Compound, Space group, Case, Functional, Remark, Ratio to the clean film's ballistic conductance (along the same crystal direction)
NiSi2, Fm-3m, "free-standing 0.62 nm thick (111) film, 6 atomic layers, both faces Si-terminated and cut 0.78 Å above the next Ni layer, with 8 O atoms/nm² adsorbed in an ordered layer on the top face, 300 K, current along [10-1]", PBEsol on rescaled r2SCAN geometries, not checked against measurements; for the clean film: a slightly lower magnetic state may exist, 0.664
molybdenum disilicide, I4/mmm, "suspended (001)-oriented film, 0.78 nm in thickness,, 6-atomic-layer slab, both surfaces Si-terminated, unrelaxed spacing of 1.29 Å to the subsurface Mo layer, ordered F adlayer (9.7 atoms/nm²) on the top surface, T = 300 K, transport along [110]", r2SCAN, not checked against measurements; for the clean film: very sensitive to the Fermi level, 1.52
Ir, Fm-3m, "free-standing 0.68 nm thick (110) film, 5 atomic layers, with 9.5 N atoms/nm² adsorbed in an ordered layer on the top face, 300 K, current along [001]", PBEsol + non-self-consistent spin-orbit coupling on rescaled r2SCAN geometries, not checked against measurements; for the clean film: functionals differ widely on its moments, 0.731
ruthenium aluminide, Pm-3m, "suspended (110)-oriented film, 1.9 nm in thickness,, 9 atomic layers thick, top surface covered by an ordered nitrogen overlayer at 7.9 atoms nm⁻², T = 300 K, current ∥ [1-10]", r2SCAN, "not checked against measurements; for the clean film: magnetic here, unlike the bulk, perhaps spuriously; for the clean film: functionals differ widely on its moments", 0.793